Simulation summary

We ran rev-vdW-DF2 on an ethylcyclopentadienyl (EtCp) adlayer on Rh(100) (A = 1.82 nm²) (remark: not checked against measurements; a forced packing, past saturation; lies above a mixture of thinner and denser layers in rev-vdW-DF2) and found that its average formation energy per adsorbate with respect to CH4 and H2 gases, 3.3 adsorbates/nm² is 5.06 eV.